formula	case	theory	remark	classical barrier for hole capture at charge state -2 (configuration-coordinate diagram) [eV]	Marcus-theory energy barrier to hole capture, initial charge -2 [eV]
monoclinic hafnium dioxide	Lu–Lu defect pair (Lu_Hf–Lu_Hf), total magnetization (μB): 1 for q = -1, 0 for q = -2, metastable minimum for q = -2	HSE06	one charge is never the lowest (negative U); the pair isn't bound at some charges; the host also self-traps holes; from an extrapolated curve; such barriers missed their lab check, and real ones can be far lower	0.00	0.01